First-principles data

Ho2Gd3Ga3 (space group P6_3/mcm, No. 193) by PBE+U => enthalpy of formation -0.5 eV per atom
CoTiNi2Ge4 (space group Pm, No. 6) by PET-OMat-S (machine-learned potential) => enthalpy of formation -0.2 eV per atom